Simulation summary

Lu3TaN4 (Cmmm) was studied in optB88-vdW, where its formation enthalpy equals -1.85 eV per atom.